Calculated properties

1. MgCdS2 in P3m1: PBEsol mean atomic volume 23.7 Å³ per atom
2. tetragonal MgCuSTe in P4/mmm, at 4.5 GPa: PET-OMat-S (machine-learned potential) mean atomic volume 19.0 Å³ per atom
3. tetragonal Mg2TiVIr2Zn2 in P-4m2: HSE06 mean atomic volume 14.7 Å³ per atom
4. tetragonal Pd8Te (palladium telluride) in I4/mmm, +1.5% uniaxial strain along [110]: PBEsol mean atomic volume 15.2 Å³ per atom
5. monoclinic NiNa2CuO4 (nickel sodium copper oxide) in P2/m: BEEF-vdW mean atomic volume 10.7 Å³ per atom
6. rhombohedral AlBSb2 in R3m, +2.25% biaxial strain in the (10-10) plane: MACE-MPA-0 (machine-learned potential) mean atomic volume 24.4 Å³ per atom
7. trigonal ScGaAl2O6 (scandium gallium aluminum oxide) in P-3m1: MACE-MPA-0 (machine-learned potential) mean atomic volume 10.3 Å³ per atom
8. rhombohedral V-Nb compound V4Nb in R-3m: PBEsol mean atomic volume 14.0 Å³ per atom
9. orthorhombic PdSiTe in Pca2_1, +2% biaxial strain in the (100) plane: PBEsol mean atomic volume 20.1 Å³ per atom
10. tetragonal perovskite SrHfO3, -1.5% uniaxial strain along [110]: r2SCAN mean atomic volume 13.5 Å³ per atom
11. monoclinic ordered Ga0.75Al0.125In0.125As0.875Sb0.125 in Cm, -1.5% uniaxial strain along [001]: r2SCAN mean atomic volume 23.9 Å³ per atom
12. GeSnO3 in Pm-3m: r2SCAN mean atomic volume 13.0 Å³ per atom
13. trigonal In2AlN2As in P3m1: PET-OMAD-S (machine-learned potential) mean atomic volume 17.4 Å³ per atom
14. trigonal Ti-Mo-Al compound Ti3MoAl2 in P-3m1: PBEsol mean atomic volume 15.6 Å³ per atom
15. orthorhombic Ag3AlS4 (silver aluminum sulfide) in Pmm2: r2SCAN mean atomic volume 21.8 Å³ per atom
16. orthorhombic PbMgF4 (lead magnesium fluoride) in Cmcm: PBEsol mean atomic volume 13.6 Å³ per atom